DFT results

compound, symmetry, system, functional, remark, result
KMg2Cd2As3, R-3m, (0001) face, DFT-r2SCAN, "on (0001), N next to K, H to As and K", r2SCAN NH3* dissociation barrier 1.83 eV; r2SCAN E_act for surface dissociation of NH3 (gas-phase initial state) 1.21 eV; NH3 dissociation TS energy (r2SCAN) 1.206 eV
V6GaSn, Pm-3, (100) face, DFT-r2SCAN, "on the V2Sn side of (100), next to V", r2SCAN NH3* dissociation barrier 0.68 eV; r2SCAN dissociative adsorption energy of NH3 (adjacent fragments) -1.79 eV; NH3 dissociation TS energy (r2SCAN) -0.53 eV